First-principles data

Al4 Ca1 (space group #139), N-vacancy pair (N_i–V_Ca); RPBE + defect scattering theory (remark: not checked against measurements; probably only metastable against splitting into two defects); isotropic average of the dilute-limit defect resistivity per at.% 38.2 μΩ cm per at.%
Al1 Au1 (space group #11), N at a vacancy of Au near Au on Al's site, replacing one 2e Al atom whose nearest neighbor is Au at 2.59 Å, cell with β = 92°; PBEsol + defect scattering theory (remark: not checked against measurements; may depend on the cell's size; probably only metastable against splitting into two defects); isotropic average of the dilute-limit defect resistivity per at.% 32.0 μΩ cm per at.%
Al2 Sc1 (space group #227), O-vacancy pair (O_i–V_Sc); RPBE + defect scattering theory (remark: not checked against measurements); dρ_0/dc (c → 0) 45.2 μΩ cm per at.%
Al3 Cu2 (space group #164), O-vacancy pair (O_i–V_Al), V_Al on the 1a site; PBEsol + defect scattering theory (remark: not checked against measurements; only metastable, as the same atoms are lower as a pair); isotropic average of the dilute-limit defect resistivity per at.% 27.8 μΩ cm per at.%
TiSi2 (space group Fddd), interstitial C next to a vacancy of Ti, in a hole beside the vacant site, with a the shortest axis and c the longest; LAK + defect scattering theory (remark: not checked against measurements); isotropic average of the dilute-limit defect resistivity per at.% 43.4 μΩ cm per at.%